Simulation summary

We ran DD-PBE0 on HSE06 geometries on O on N's site next to interstitial H in BN (F-43m) (charge +1, spin 1/2, about C3v symmetry) (remark: this charge is never the stable one) and found that its total spin population on the B atoms is 0.34 electrons, its total spin population on the H atoms is 0.28 electrons, its total spin population on the N atoms is 0.15 electrons and its total spin population on the O atoms is 0.23 electrons.